First-principles data

r²SCAN predicts that monoclinic ScYLa2O8 (Cm) has a hole effective mass mh* harmonically averaged over directions of 1.914 m₀, a highest Γ-point phonon frequency of the simulation cell of 879.6 cm^-1 and a ΔH_mix relative to LaYO4 (Cm) and LaScO4 (Cm) of 3.002 meV per atom.

DFT-LDA gives rhombohedral Y3LaSr3O9 (R3) (remark: doubtful) a hole effective mass mh* harmonically averaged over directions of 2.057 m₀.